[r2SCAN] La2Ag3Au4 [No. 69]: D(EF) = 0.56 per eV per atom
[r2SCAN] Hf5Ge2Sb2 [No. 64]: D(EF) = 0.37 per eV per atom
[r2SCAN] monoclinic CoSb2 [P21/c]: D(EF) = 0.11 per eV per atom
[r2SCAN] MgPd2Al [Fm-3m]: D(EF) = 0.36 per eV per atom
[r2SCAN] Ti3Cu [No. 123]: D(EF) = 0.72 per eV per atom
[r2SCAN] barium iridate (BaIrO3) [No. 186]: D(EF) = 0.49 per eV per atom
[r2SCAN] Mg6GaSi2 [No. 71]: D(EF) = 0.33 per eV per atom
[r2SCAN] Zn4CrSe5 [No. 8]: D(EF) = 0.27 per eV per atom
[r2SCAN] PrMn2Ge2 [I4/mmm]: D(EF) = 0.45 per eV per atom
[r2SCAN] Hf2AlN [R-3m]: D(EF) = 0.33 per eV per atom
[r2SCAN] Fe4Rh2GaSi [No. 115]: D(EF) = 0.60 per eV per atom
[r2SCAN] ScMgNi4 [No. 216]: D(EF) = 0.65 per eV per atom
[r2SCAN] HfZrBiAs [No. 186]: D(EF) = 0.26 per eV per atom
[r2SCAN] GdY2Mg3Ru2Pt [Amm2]: D(EF) = 0.30 per eV per atom
[r2SCAN] Y2Rh4Zn2B [I4/mmm]: D(EF) = 0.44 per eV per atom
[r2SCAN] NiFe2S4 [Fd-3m]: D(EF) = 0.39 per eV per atom
[r2SCAN] NiPtSn [No. 11]: D(EF) = 0.53 per eV per atom
[r2SCAN] TiV2Cr2 [No. 63]: D(EF) = 0.99 per eV per atom
[r2SCAN+rVV10] Ag3RuBr6Cl2 [No. 12]: D(EF) = 0.39 per eV per atom
[r2SCAN] YAuIn2 [No. 123]: D(EF) = 0.43 per eV per atom
[r2SCAN] CrFe2Ir [No. 139]: D(EF) = 0.78 per eV per atom
[r2SCAN] BiSc6O12 [R-3]: D(EF) = 0.38 per eV per atom
[r2SCAN] Zr3Fe4Si4 [Immm]: D(EF) = 0.48 per eV per atom
[r2SCAN] Sr3Pd4As4 [No. 71]: D(EF) = 0.49 per eV per atom